DFT results

tetragonal Ta-Cu-Al compound TaCu$_2$Al (P4/mmm), neutral Al-on-Cu antisite defect, 32-atom cell | DFT-PBEsol | N(E) within ~0.4 eV of E$_F$ 0.452 states/eV per atom
rhombohedral titanium tantalum tungsten carbide Ti$_3$TaWC$_5$ (R3m), neutral Ta-site vacancy, 40-atom cell | DFT-r2SCAN | N(E) within ~0.4 eV of E$_F$ 0.252 states/eV per atom
hexagonal Sc-Al compound Sc$_2$Al (P6$_3$/mmc), In atom occupying an Al lattice site, 16.7% In | DFT-PBEsol | N(E) within ~0.4 eV of E$_F$ 1.123 states/eV per atom
2H-NbSe$_2$, Ta atom occupying a Nb lattice site, 1 in 8 | r²SCAN+D3(BJ) (remark: doubtful: the cell isn't fully relaxed) | N(E) within ~0.4 eV of E$_F$ 0.668 states/eV per atom
Ba2AuCu3As4 (P-4m2), neutral Au-on-Cu antisite (4-fold site), 40-atom cell | DFT-r2SCAN | N(E) within ~0.4 eV of E$_F$ 0.368 states/eV per atom
tetragonal Zr-Pt-Pd compound ZrPtPd$_2$ (P4/mmm), neutral Pd-on-Zr antisite defect, 32-atom cell | DFT-r2SCAN (remark: doubtful: the average over energy may be far from the value at the Fermi level itself, and can even change the other way) | N(E) within ~0.4 eV of E$_F$ 0.395 states/eV per atom
cubic Ni-Al compound NiAl$_{12}$ (Im$\bar{3}$), neutral Al-on-Ni antisite defect, 52-atom cell | BEEF-vdW | N(E) within ~0.4 eV of E$_F$ 0.385 states/eV per atom
tetragonal Co-Ni-Al compound CoNiAl (I4$_1$md), Ge atom occupying an Al lattice site (next to 2 Al, 6 Co and 4 Ni), 25% Ge | mBEEF | N(E) within ~0.4 eV of E$_F$ 0.533 states/eV per atom | spin polarisation in the vicinity of the Fermi level -16.75 % | total magnetization of the cell 6.548 μB | largest local magnetic moment (spin contribution) 1.724 μB
orthorhombic Ir-Rh compound Ir$_5$Rh$_3$ (Cmmm) | DFT-HSE06 | N(E) within ~0.4 eV of E$_F$ 0.824 states/eV per atom
hexagonal niobium molybdenum carbide NbMoC$_2$ (P$\bar{6}$2m) | OFR2 | N(E) within ~0.4 eV of E$_F$ 0.579 states/eV per atom | energy relative to the composition-weighted average of MoC and NbC in their P$\bar{6}$m2 forms 8.134 meV atom⁻¹
Sc2V3O8 (C2/m) | DFT-PBEsol | N(E) within ~0.4 eV of E$_F$ 0.477 states/eV per atom | spin polarisation in the vicinity of the Fermi level 70.36 % | largest local magnetic moment (spin contribution) 1.574 μB
orthorhombic Nb-Ag-Au-In compound Nb$_2$AgAuIn$_2$ (Amm2) | DFT (LDA) | N(E) within ~0.4 eV of E$_F$ 0.919 states/eV per atom
tetragonal La$_2$Cu$_4$Ge$_3$As (P4mm), Bi atom occupying a Ge lattice site (site 1 of 3), 1 in 9 | DFT (LDA) | N(E) within ~0.4 eV of E$_F$ 0.299 states/eV per atom
monoclinic Pt-Cu compound PtCu$_5$ (C2/m) | DFT-PBEsol | N(E) within ~0.4 eV of E$_F$ 0.358 states/eV per atom
orthorhombic zirconium indium antimonide ZrInSb$_2$ (Amm2), neutral H in an interstitial position, 24-atom cell | DFT-r2SCAN | N(E) within ~0.4 eV of E$_F$ 0.322 states/eV per atom
monoclinic hafnium vanadium oxide HfV$_3$O$_8$ (Cm), neutral vanadium-site vacancy (site 2 of 3), 36-atom cell | DFT-r2SCAN | N(E) within ~0.4 eV of E$_F$ 0.082 states/eV per atom | spin polarisation in the vicinity of the Fermi level 75.40 % | total magnetization of the cell 4 μB | largest local magnetic moment (spin contribution) 0.853 μB
rhombohedral calcium zinc oxide Ca$_3$ZnO (R$\bar{3}$m), Al atom occupying a Zn lattice site, 1 in 7 | DFT-HSE06 | N(E) within ~0.4 eV of E$_F$ 0.398 states/eV per atom
orthorhombic Ti$_3$NbC$_2$N$_2$ (Cmmm), neutral Ti-site vacancy (next to 2 C and 4 N), 32-atom cell | DFT-r2SCAN | N(E) within ~0.4 eV of E$_F$ 0.286 states/eV per atom
LaSc2O4 (Fd-3m) | DFT-r2SCAN | N(E) within ~0.4 eV of E$_F$ 0.393 states/eV per atom
Ca2Ir4ZnP3 (P-4m2) | r²SCAN+SOC | N(E) within ~0.4 eV of E$_F$ 0.362 states/eV per atom
orthorhombic Pt-Cu compound Pt$_3$Cu$_5$ (Cmmm), Cd atom occupying a Cu lattice site (site 1 of 3), 1 in 20 | DFT (LDA) | N(E) within ~0.4 eV of E$_F$ 0.653 states/eV per atom
TaMn4Ru (F-43m) | TPSS (remark: doubtful: the average over energy may be far from the value at the Fermi level itself, and can even change the other way) | N(E) within ~0.4 eV of E$_F$ 1.219 states/eV per atom
monoclinic ordered Zr$_{0.375}$Ti$_{0.625}$Si (Pm), Ag atom occupying a Ti lattice site (site 5 of 5), 20% Ag | DFT-PBEsol | N(E) within ~0.4 eV of E$_F$ 0.524 states/eV per atom
cubic Hf-Ru-Fe-Ga compound HfRuFeGa (F$\bar{4}$3m), neutral Fe-site vacancy, 32-atom cell | DFT-r2SCAN | N(E) within ~0.4 eV of E$_F$ 0.591 states/eV per atom | spin polarisation in the vicinity of the Fermi level -40.34 % | total magnetization of the cell 8.904 μB | largest local magnetic moment (spin contribution) 2.820 μB